Formula, System, Theory, Remark, Result
isolated neutral Ca–Ni diatomic system, "b = 0 trajectory on the lowest electronic state found, as a function of relative translational energy", scalar-relativistic LDA, not checked against measurements, distance of closest approach (at 1000 eV) 0.506 Å; distance of closest approach (at 3000 eV) 0.339 Å
isolated neutral Ir–Pb diatomic system, "b = 0 trajectory on the lowest electronic state found, as a function of relative translational energy", scalar-relativistic CCSD(T), not checked against measurements, distance of closest approach (at 300 eV) 1.052 Å
isolated neutral K–Zn diatomic system, "b = 0 trajectory on the lowest electronic state found, as a function of relative translational energy", scalar-relativistic r2SCAN, not checked against measurements, distance of closest approach (at 1000 eV) 0.513 Å; distance of closest approach (at 3000 eV) 0.3426 Å
an isolated pair of neutral Mn and Lu atoms, "lowest electronic state found, head-on collision, by centre-of-mass energy", scalar-relativistic LDA, not checked against measurements, distance of closest approach (at 1 eV) 1.654 Å; distance of closest approach (at 3 eV) 1.572 Å; distance of closest approach (at 10 eV) 1.420 Å; distance of closest approach (at 30 eV) 1.242 Å; distance of closest approach (at 100 eV) 1.024 Å; distance of closest approach (at 300 eV) 0.827 Å